DFT results

Compound  Space group  Theory  Result
C4H6N10  P21/c, #14  r2SCAN+rVV10 shifted to the HSE06 gap  refractive index in the long-wavelength limit 2.09; electronic part of the relative permittivity (εel) 4.38; refractive index at 589 nm 2.63; optical anisotropy Δn in the long-wavelength limit 0.801; birefringence value (Δn) at λ = 589 nm 1.467; photon energy at which the direct absorption coefficient reaches 1 μm⁻¹ 2.31 eV
Ca1 Cu1 Zn2  Cmcm, #63  DFT-r2SCAN  modulus of rigidity 26.5 GPa; Young's modulus of elasticity 67.2 GPa; lateral contraction ratio ν 0.27; density 5.28 g/cm³; bulk modulus (K) 44.6 GPa; universal anisotropy 1.1